At the DFT (PBEsol) level, TiHfSrBaO6 in F-43m, cubic shows an electron effective mass m* of 0.60 m_e.
According to PBE+D3(BJ), the (11-20) facet of Ga2PAs in P3m1, trigonal (3.9 Å thin film) has an E_vac − E_CBM of 3.76 eV.
According to HSE06@PBE, the (10-10) facet of wurtzite BeO in P63mc, hexagonal (9.3 Å thin film) has a VBM depth below vacuum of 8.41 eV.
According to DFT (PBEsol), the (100) facet of Si2CN4 in Aea2, orthorhombic (5.5 Å thin film) has a surface energy σ of 1.32 J/m².
According to PBE+D3(BJ), a sheet of Mg2SnBr6 in C2/m (2 layers) has a VBM depth below vacuum of 6.23 eV.
At the DFT (PBEsol) level, the (010) facet of PdPtSi2 in P21/m, monoclinic (3.6 Å thin film) shows a density of states within about 0.2 eV of the Fermi energy of 0.634 states/eV per atom.
According to DFT (PBEsol), the (110) facet of Au4Mn in I4/m, tetragonal (4.6 Å thin film) has an E_vac − EF of 5.04 eV.
According to r2SCAN meta-GGA, a neutral copper-on-germanium antisite (CuGe) in stannite CdCu2GeSe4 (calculated in a cell of 32 atoms) has a mean outward relaxation of the nearest neighbours around the defect of -0.037 angstrom and a max. displacement of host atoms of 0.141 angstrom.
At the DFT (PBE) level, a neutral hydrogen interstitial defect (H(i)) in GeSi2 in C2/m, monoclinic (calculated in a cell of 36 atoms) shows a max. displacement of host atoms of 0.522 angstrom.
According to DFT (PBEsol), a neutral missing germanium atom (VGe) in ilmenite-type MnGeO3 (calculated in a cell of 40 atoms) has a net spin magnetization integrated over the cell of 2 Bohr magnetons and a maximum local spin moment of 4.375 Bohr magnetons.
At the MACE-MPA-0 (machine-learned potential) level, CoFe2Mn2 in Cm, monoclinic shows a formation enthalpy of 0.05 eV atom⁻¹.
At the DFT (PBEsol) level, the (10-10) facet of PtMg2Si in P63/mmc, hexagonal (11.1 Å thin film) shows a calculated VBM–CBM gap of 0.00 eV.
At the DFT (PBE) level, a nitrogen substitutional on oxygen (NO) in Cu2O in Pn-3m, cubic (1 in every 8 substituted) shows a lattice parameter along the a axis of 4.291 angstrom, an average of the 4 shortest interatomic distances from the doping site of 1.816 angstrom and an atomic volume change ΔΩ/Ω0 of -0.534 %.
According to DFT (PBEsol), a silicon substitutional on gallium (SiGa) in AlGaIn2As4 in R3m, rhombohedral (1 in every 4 substituted) has an energy of substitution of 1.15 eV.
According to DFT (PBE), ZrGeO4 in Pmn21 has a calculated VBM–CBM gap of 4.05 eV.
At the PET-OMAD-S (machine-learned potential) level, an isolated sheet of GaAl3In4Se4Te4 shows a formation enthalpy of -0.38 eV atom⁻¹.